| Formula | Theory | Remark | Result |
|---|---|---|---|
| Cmcm NiB(110)/P63/mmc MnTe(0001) interface, lattice match 3 | r²SCAN+rVV10 | this method failed a lab check: work of separation | work of separation W_sep 1.56 J m⁻² |
| 4H SiC(11-20)/C2/c Nb2O5(100) interface | r²SCAN+rVV10 | - | work of separation W_sep 2.57 J m⁻²; minimum interfacial distance 1.67 Å; interfacial dipole -0.162 eV |
| C2/c BiO2(111)/C2/c Nb2O5(111) interface | r²SCAN+rVV10 | - | work of separation W_sep 1.79 J m⁻²; minimum interfacial distance 1.97 Å; interfacial dipole 0.226 eV |
| Pm-3m ZrRh3(100)/P4/mmm FePd(001) interface | r²SCAN+rVV10 | - | work of separation W_sep 5.76 J m⁻²; minimum interfacial distance 2.57 Å; contact potential difference Φ(film) − Φ(substrate) 0.409 eV |
| P21/m MoTe2(001)/I4/mcm Mo5Si3(110) interface | r²SCAN+rVV10 | - | work of separation W_sep 1.44 J m⁻²; minimum interfacial distance 2.66 Å; contact potential difference Φ(film) − Φ(substrate) 0.228 eV |
| F-43m NiMnSb(110)/I4/m XeIF7(112) interface | r²SCAN+rVV10 | this method failed a lab check: work of separation | work of separation W_sep 1.92 J m⁻² |
| P63/mmc SrCuAs(10-12)/F-43m CdS(110) interface | r²SCAN+rVV10 | - | work of separation W_sep 1.30 J m⁻²; minimum interfacial distance 2.44 Å; interfacial dipole -1.27 eV |
| Pm-3m Sc3InN(111)/P42/mnm Ti2N(210) interface | r²SCAN+rVV10 | - | work of separation W_sep 3.49 J m⁻²; minimum interfacial distance 1.99 Å; contact potential difference Φ(film) − Φ(substrate) 0.563 eV |
| Fm-3m Pd(110)/Fd-3m Mg2GeO4(110) interface | r²SCAN+rVV10 | this method failed a lab check: work of separation | work of separation W_sep 1.79 J m⁻² |
| P4/mmm MnAl(001)/P63/mmc La(0001) interface | r²SCAN+rVV10 | - | work of separation W_sep 2.59 J m⁻²; minimum interfacial distance 3.11 Å; contact potential difference Φ(film) − Φ(substrate) 1.11 eV |
| I4/mmm Bi2O2Se(103)/R3m BaTiO3(11-20) interface | r²SCAN+rVV10 | - | work of separation W_sep 1.17 J m⁻²; minimum interfacial distance 1.85 Å; interfacial dipole 0.182 eV |
| I41/amd Sn(100) on Pnma ZrPtGe(001), fit 3 | r²SCAN+rVV10 | - | work of separation W_sep 2.22 J m⁻²; minimum interfacial distance 2.61 Å; contact potential difference Φ(film) − Φ(substrate) -0.529 eV |